## a-InGaZnO4 dosed with 6.0 HCl per nm², starting from the bare surface, recoil ejection of ZnCl from the surface, outward normal recoil direction for the entire ZnCl unit, held by 1 Zn-O and 2 Zn-Cl bonds to the surface, Zn 1.76 Å below the uppermost atom, 1.16 nm² slab at 0 K
r²SCAN results
remark: a learned potential made the glass
mean Bader charge on the bonded O neighbors before the kick: -1.26 e